monoclinic Hf2S4Se4SnTi (C2/m); r²SCAN+rVV10 (remark: doubtful: the cell and its end members may not have kept one structure); energy of mixing ΔE_mix (reference states: HfTiS2Se2 and HfSnS2Se2, both in space group P-3m1): 21.34 meV per atom